amorphous InGaZnO4 containing one interstitial O2 molecule, averaged over sites lining the voids by DD-PBE0 + transition-state theory with r2SCAN prefactors (remark: a learned potential made the glass; not checked against measurements; it may sooner change its charge at most sites; a lower hop is often missed; one hop doesn't show how mobile it is) => lg of the lowest-barrier O2 hop rate in s⁻¹ at 100 °C and charge 0 -16.3, lg of the lowest-barrier O2 hop rate in s⁻¹ at 250 °C and charge 0 -8.1, lg of the lowest-barrier O2 hop rate in s⁻¹ at 400 °C and charge 0 -3.6